Computed values

We ran transition-state theory on r2SCAN+rVV10 on the reaction Hf(NEtMe)4 → Hf(NEtMe)3* + NEtMe* (Hf(NEtMe)4 = tetrakis(ethylmethylamido)hafnium) on bare Pt(111) slab (1.07 nm² supercell, gas pressure 10 Pa) (remark: this method missed its lab check on sticking probabilities; crowded by its periodic images; its electronic state is in doubt; the saddle may be that of another motion) and found that its log10 of the forward prefactor in s⁻¹ at 250 °C, with the adsorbed state as the initial state is 14.4 and its log10 of the first-order rate constant for reaction of the adsorbed species, in s⁻¹, at 250 °C is 8.0.
We ran r2SCAN on C on S's site in 2H-WS2 in P63/mmc (2H polytype, at the measured lattice, charge 0, atom: W with 1 C at 2.02 Å and 5 S at 2.41 to 2.44 Å, 2.0 Å from the defect) and found that its ground-state q_Bader(W) is 1.45 e and its change in W Bader charge relative to the perfect crystal is 0.07 e.
When the reaction Ti(N(CH3)2)3* → Ti(N(CH3)2)2* + N(CH3)2* on Si-terminated C49-TiSi2(021) (axes a < c < b) is calculated with rev-vdW-DF2 (remark: this method missed its lab check), the activation energy from the adsorbed reactant is 0.15 eV.
When gaseous BH(NMe3) (name: hydrido(trimethylamine)boron) is calculated with ωB97M-V//ωB97X-D3(BJ) (remark: a ground state's spin is unsure), the spin multiplicity of the ground state is 1.
We ran r2SCAN on Al on Sc's site in cubic Sc2O3 in Ia-3 (in its lowest form at each charge) (remark: not checked against measurements) and found that its relaxation volume in charge state 0 is -8.3 Å³, its strain derivative of the formation energy in charge state 0 under tensile biaxial strain in the (001) plane is 104 meV/%, its strain sensitivity of the defect formation energy under [110] uniaxial tensile stress, signed minimum over orientations (q = 0) is 34 meV/% and its strain derivative of the defect formation energy for uniaxial stress along [110] (tensile strain positive), charge state 0, maximum over defect orientations is 45 meV/%.
When gaseous TiCl(NH3)⁻ (anion of: amminechlorotitanium) is calculated with ωB97M-V//ωB97X-D3(BJ) (remark: spin-contaminated), the spin multiplicity of the ground state is 3.
When the gas-phase dissociative electron attachment e⁻ + SiCl2(OtBu) → SiCl(OtBu)⁻ + Cl is calculated with B2GP-PLYP-D3(BJ)//ωB97X-D3(BJ) (remark: not checked against measurements), the thermochemical threshold at 0 K is 2.38 eV.
When an isolated pair of neutral K and La atoms (lowest electronic state found, spin-unrestricted) is calculated with scalar-relativistic r2SCAN, the S² expectation value at an internuclear distance of 0.25 Å is 0.00, the S² expectation value at an internuclear distance of 0.3 Å is 2.01, the S² expectation value at an internuclear distance of 0.35 Å is 3.01, the S² expectation value at an internuclear distance of 0.4 Å is 1.00, the S² expectation value at an internuclear distance of 0.45 Å is 2.00 and the S² expectation value at an internuclear distance of 0.5 Å is 2.00.
We ran r2SCAN-D4/SMD//B3LYP-D4 with 12 explicit outer waters on the aqueous equilibrium [Cr(NH3)4(H2O)2]³⁺ + NH3 ⇌ [Cr(NH3)5(H2O)]³⁺ + H2O (remark: the same calculation in ωB97M-V/SMD missed its lab check; the method's mean absolute error on like measurements is 1.9 log units) and found that its decadic logarithm of the complexation constant at 25 °C is 3.9.
We ran r2SCAN on a substitutional K impurity (K_Ge) in germanium and found that its unpaired-spin count for q = -1 is 0.0, its unpaired-spin count for q = -2 is 1, its unpaired-spin count for q = -3 is 0.0 and its μ_K in the PAW sphere at defect charge state q = -2 is 0.02 Bohr magnetons.
When a two-atom system of uncharged Rb and In in free space (lowest state found, positive when the dipole vector (− to +) points toward In) is calculated with scalar-relativistic r2SCAN, the electric dipole moment μ(r = 0.7 Å) is -5.26 D, the electric dipole moment μ(r = 0.8 Å) is -4.82 D, the electric dipole moment μ(r = 0.9 Å) is -4.85 D, the electric dipole moment μ(r = 1 Å) is -5.23 D, the electric dipole moment μ(r = 1.1 Å) is -5.74 D and the electric dipole moment μ(r = 1.2 Å) is -6.26 D.
When gaseous CoH(CO) (name: carbonylhydridocobalt) is calculated with binary-encounter-Bethe (BEB) theory on Hartree-Fock orbitals with an ωB97M-V threshold (remark: not checked against measurements; Hartree-Fock's electronic state may differ from DFT's), the kiz (Maxwellian, Te = 2 eV) is 2.9e-16 m³/s, the kiz (Maxwellian, Te = 3 eV) is 1.9e-15 m³/s, the kiz (Maxwellian, Te = 5 eV) is 1e-14 m³/s and the kiz (Maxwellian, Te = 10 eV) is 4.6e-14 m³/s.
When TiNiSi-type LaPtSn in Pnma (r2SCAN structure, axes b < a < c) is calculated with r2SCAN+SOC, the areal ballistic conductance for transport normal to the (111) plane is 0.393 ×10¹⁵ S/m².
When one H2O molecule in phosphosilicate glass with one P to eight Si (modelled as Si32P4O74) (at one cell's bottleneck, in a ring of 8 Si, 1 P and 9 O atoms, centred 2.15 Å from the nearest atom of the undisturbed glass, closest contact H to O 1.78 Å) is calculated with r2SCAN+rVV10 (remark: the glass is a bond-switching model), the length of the jump through the saddle point is 5.2 Å, the maximum displacement of any glass atom between the initial and final states of the hop is 0.2 Å, the single-jump Ea from the less stable side (coarser settings) is 0.52 eV and the hopping barrier for that one jump from its deeper minimum, using coarser settings is 0.69 eV.
We ran r2SCAN on a Ga atom (neighbours O at 1.79, 1.82 and 1.87 Å; nearest metal Zn at 2.74 Å; 1.77 Å from the defect) with the most spin in its sphere at an O vacancy (charge +1; the missing O was bonded to 1 In, 1 Ga and 2 Zn; nearest metals Ga at 1.8 Å, In at 2.3 Å, Zn at 2.3 Å, Zn at 2.5 Å and Zn at 3.4 Å) in amorphous In-Ga-Zn oxide (In:Ga:Zn = 4:1:1) (remark: a learned potential made the glass; it may ionize in a larger cell; this form is never the stable one in HSE06) and found that its local s spin magnetization inside the PAW sphere is 0.080 electrons, its p-projected spin density integrated over the atomic PAW sphere is 0.096 electrons and its local d spin magnetization in the PAW sphere is 0.006 electrons.
When B33 ZrNi in Cmcm, No. 63 (r²SCAN meta-GGA geometry, axes labelled b, c, a from longest to shortest) is calculated with r2SCAN (remark: the lattice has imaginary phonons at 295 K in one or more functionals), the ⟨vF⟩ is 4.43 ×10⁵ m/s.